DFT results

Q: What does PBEsol+SOC give for a substitutional P impurity at the Mg site (P<sub>Mg</sub>) in MgTe [F-43m] (1/16 substitution)?
A: The net spin moment of the cell is 0.993 μB, the largest spin moment on one atom is 0.266 μB and the largest orbital moment on one atom, in size is 0.001 μB.